| Crystal | Case | Method | Remark | Electron affinity (EA) [eV] |
|---|---|---|---|---|
| Ca$_2$In$_2$S$_5$ | freestanding sheet, two layers, turned 180°, S over S | TASK | - | 3.89 |
| CaMgSbI | freestanding sheet, two layers, parallel, I over Ca | r²SCAN | - | 3.56 |
| PbAt$_2$ | freestanding sheet, two layers, parallel, At over Pb | SCAN+rVV10 | - | 3.93 |
| LaFI$_2$ | freestanding sheet, two layers, turned 180°, I over F | DFT-LDA | - | 3.91 |
| BSe | sheet, two layers, turned 180°, Se over Se | DFT-LDA | - | 3.33 |
| Po$_3$Bi$_2$ | freestanding sheet | HSE06+D3 | - | 4.36 |
| NbS$_2$H | freestanding sheet, two layers, turned 180°, S over S | r2SCAN+rVV10 | - | 4.32 |
| ordered GaTe$_{0.5}$Se$_{0.5}$ | freestanding sheet, two layers, parallel, Se over a hollow | rev-vdW-DF2 | doubtful | 4.18 |
| ZrSeHI | freestanding sheet, two layers, turned 180°, Se over H | HSEsol | doubtful | 2.41 |
| GaTeSiAs | freestanding sheet, two layers, parallel, Te over Si | BEEF-vdW | doubtful | 4.73 |
| PbZnSeTe | freestanding sheet | rVV10 | doubtful | 4.53 |
| ordered Ga$_{0.5}$Al$_{0.5}$Se$_{0.5}$S$_{0.5}$ | freestanding sheet, two layers, turned 180°, Se over S | PBEsol+D3(BJ) | doubtful | 3.67 |